With MACE-MPA-0+D3(BJ) (machine-learned potential), we obtain for the neutral W vacancy (V_{W}) in ordered W0.5Mo0.5S2 (space group R3m, no. 160) (supercell size: 24 atoms, reference: pure elements) a defect formation energy of 4.80 eV.